Calculated properties

Q: What does r²SCAN+rVV10 give for a film of fcc Th(111) on hexagonal Mg(0001)?
A: The interface separation energy is 1.59 J/m², the shortest interatomic distance across the interface is 3.23 Å and the Φ(Th) − Φ(Mg) is -0.290 eV.

Q: What does r²SCAN+rVV10 give for a film of B2 VTc(110) on orthorhombic Si2N2O(110)?
A: The shortest interatomic distance across the interface is 1.87 Å and the interface dipole barrier is -0.181 eV.